Compound	Space group	Case	Functional	Remark	Result
Si	-	pair made of a substitutional C dopant and a substitutional S dopant, charge +1, spin 1/2, about C3v symmetry, nucleus: Si with 4 Si at 2.36 Å, 7.19 Å from the atom with the most spin, mean of 3 alike	DD-PBE0 on HSE06 geometries	sensitive to the k-mesh	N↑ − N↓ in the atom's Voronoi cell 0.007 electrons
3C-SiC	F-43m	O on C's site, 3C polytype, charge +1, spin 1/2, about Td symmetry, nucleus: Si with 4 C at 1.88 to 1.92 Å, 2.99 Å from the atom with the most spin, mean of 12 alike	DD-PBE0 on HSE06 geometries	the cell is far too small for this state	N↑ − N↓ in the atom's Voronoi cell 0.009 electrons
beta-Si3N4	-	pair made of substitutional C on the Si site and a N vacancy defect, charge -2, spin 1/2, on the N site with 3 Si at a mean 1.74 Å, about C1 symmetry, nucleus: Si with 4 N at 1.72 to 1.77 Å, 3.05 Å from the atom with the most spin	HSE	-	N↑ − N↓ in the atom's Voronoi cell 0.020 electrons; s contribution to the site's PAW-sphere spin magnetisation 0.003 electrons; p contribution to the site's PAW-sphere spin magnetisation 0.006 electrons; integrated d spin density inside the atomic PAW sphere 0.004 electrons
monoclinic HfO2	P21/c, monoclinic	pair made of substitutional Ti on the Hf site and an O vacancy defect, charge -1, spin 1/2, on the O site with 3 Hf at a mean 2.08 Å, about C1 symmetry, nucleus: Ti with 6 O at 2.04 to 2.41 Å, part of the defect and with the most spin	DD-PBE0 on HSE06 geometries	-	N↑ − N↓ in the atom's Voronoi cell 1.043 electrons
alpha-quartz SiO2	P3221, trigonal	pair made of substitutional C on the O site and substitutional Mg on the Si site, charge -1, spin 1/2, about C1 symmetry, nucleus: Si with 3 O at 1.63 to 1.65 Å and 1 C at 1.79 Å, 1.79 Å from the atom with the most spin	PBEsol on HSE06 geometries	-	N↑ − N↓ in the atom's Voronoi cell 0.061 electrons